Computed values

methyl-functionalized amorphous SiO2 (model of SiOCH) with 2.8 Si-CH3/nm² and 1.4 OH/nm², reaction C5HF6O2* + H2 → Hhfac + H* at a full inhibitor layer of hexafluoroacetylacetone (enol) (bound by Hhfac + OH* → C5HO2F6* + H2O; 0.7 per nm²), 1.45 nm² cell, gas at 10 Pa; transition-state theory on optB88-vdW//r2SCAN+rVV10 (remark: r2SCAN+rVV10 missed its lab check on layers' densities and losses; one patch of a glass that a learned potential made; the slab may have a lower form); log10 of net reaction events per site per second at 150 °C, disregarding competing reactions: -19.3; log10 of net reaction events per site per second at 250 °C, disregarding competing reactions: -15.3; log10 of net reaction events per site per second at 350 °C, disregarding competing reactions: -12.6; log10 of net reaction events per site per second at 450 °C, disregarding competing reactions: -10.6